Simulation summary

compound, space group, case, theory, remark, result
alpha-quartz GeO2, P3121, Al on Ge's site next to F on O's site, DFT-HSE06, -, pair binding energy for Fermi level at the host's own trapped hole's level (positive = bound) 0.16 eV; pair binding energy for Fermi level in the middle of the gap (positive = bound) 1.53 eV; pair binding energy for neutral defects (positive = bound) 4.77 eV
wurtzite ZnO, -, S–F complex (S_O–F_O), PBE0, -, pair binding energy for F_O[+] + S_O[0] ⇌ (F_O-S_O)[+] (positive = bound) 0.04 eV
wurtzite AlN, P63mc, Ca on Al's site next to a vacancy of Al, DFT-r2SCAN, the host may rearrange around Ca_Al–v_Al(0); Ca_Al–v_Al can rearrange into a lower defect; v_Al can rearrange into a lower defect, pair binding energy for Ca_Al[0] + V_Al[0] ⇌ (Ca_Al-V_Al)[0] (positive = bound) 0.82 eV
α-quartz SiO₂, "P3₂21, no. 154", Zr–As complex (Zr_Si–As_Si), DFT-HSE06, -, pair binding energy for As_Si[+] + Zr_Si[0] ⇌ (As_Si-Zr_Si)[+] (positive = bound) 0.25 eV
anatase TiO2, I41/amd, N on O's site next to N on O's site, DFT-r2SCAN, N_O–N_O(+8) has rearranged away from the named sites; N_O–N_O(+8) may not be converged; a level of N_O–N_O may be missing, pair binding energy for N_O[4+] + N_O[4+] ⇌ (N_O-N_O)[8+] (positive = bound) -0.05 eV
β-Si₃N₄, -, Ti–Mg complex (Ti_Si–Mg_Si), DFT-r2SCAN, -, pair binding energy for Mg_Si[0] + Ti_Si[0] ⇌ (Mg_Si-Ti_Si)[0] (positive = bound) 0.06 eV; pair binding energy for Mg_Si[−] + Ti_Si[0] ⇌ (Mg_Si-Ti_Si)[−] (positive = bound) 0.08 eV; pair binding energy for Mg_Si[2−] + Ti_Si[0] ⇌ (Mg_Si-Ti_Si)[2−] (positive = bound) 0.16 eV
zircon-type HfSiO₄, -, P–Al complex (P_Si–Al_Si), DFT-HSE06, Al_Si–P_Si(-4) has rearranged away from the named sites; some electrons of Al_Si–P_Si(-4) may be the host's own; some electrons of P_Si(-5) may be the host's own; P_Si(-5) may not be converged, pair binding energy for Fermi level at the conduction band minimum (positive = bound) -1.42 eV
o-HfO₂, "Pca2₁, no. 29", vacancy–F complex (V_Hf–F_O), DFT-r2SCAN, F_O–v_Hf can rearrange into a lower defect; v_Hf(-4) may not be converged; v_Hf can rearrange into a lower defect, pair binding energy for F_O[+] + V_Hf[4−] ⇌ (F_O-V_Hf)[3−] (positive = bound) 1.67 eV
Ge-I, -, Sn–As complex (Sn_Ge–As_Ge), DFT-r2SCAN, -, pair binding energy for As_Ge[+] + Sn_Ge[0] ⇌ (As_Ge-Sn_Ge)[+] (positive = bound) 0.12 eV
cubic BAs, F-43m, Si on As's site next to a vacancy of B, DFT-r2SCAN, -, pair binding energy for Si_As[−] + V_B[0] ⇌ (Si_As-V_B)[−] (positive = bound) 0.30 eV; pair binding energy for Si_As[−] + V_B[−] ⇌ (Si_As-V_B)[2−] (positive = bound) 0.00 eV
β-Ga2O3, C2/m, vacancy of O next to interstitial H, DFT-r2SCAN, the atom fills the vacancy, pair binding energy for V_O[0] + Hᵢ[+] ⇌ (V_O-Hᵢ)[+] (positive = bound) 0.51 eV
monoclinic ZrO2, P21/c, Ta on Zr's site next to a vacancy of Zr, PBE0, the host may rearrange around Ta_Zr–v_Zr(+1); the host may rearrange around v_Zr(0); v_Zr can rearrange into a lower defect, pair binding energy for Ta_Zr[+] + V_Zr[0] ⇌ (Ta_Zr-V_Zr)[+] (positive = bound) 0.22 eV
h-BN, P63/mmc, N on B's site next to interstitial H, DFT-r2SCAN, -, pair binding energy for N_B[0] + Hᵢ[+] ⇌ (N_B-Hᵢ)[+] (positive = bound) 1.36 eV; pair binding energy for N_B[0] + Hᵢ[0] ⇌ (N_B-Hᵢ)[0] (positive = bound) 2.50 eV
cubic In₂O₃, -, F–F complex (Fᵢ–Fᵢ), DFT-HSE06, F_i–F_i can rearrange into a lower defect; F_i can rearrange into a lower defect, pair binding energy for Fermi level in the middle of the gap (positive = bound) -0.11 eV; pair binding energy for Fermi level at the conduction band minimum (positive = bound) -0.21 eV
ordered Hf₀.₅Zr₀.₅O₂, "Pc, no. 7", "Ta–La complex (Ta_Hf–La_Hf), modeled as an ordered alloy", DFT-HSE06, some electrons of La_Hf–Ta_Hf(-5) may be the host's own; La_Hf–Ta_Hf(-5) may not be converged; some electrons of Ta_Hf(-4) may be the host's own, pair binding energy for Fermi level at the conduction band minimum (positive = bound) -0.05 eV
alpha-CaF₂, -, F–La complex (Fᵢ–La_Ca), PBE0, -, pair binding energy for La_Ca[+] + Fᵢ[0] ⇌ (La_Ca-Fᵢ)[+] (positive = bound) 0.14 eV; pair binding energy for La_Ca[+] + Fᵢ[−] ⇌ (La_Ca-Fᵢ)[0] (positive = bound) 0.89 eV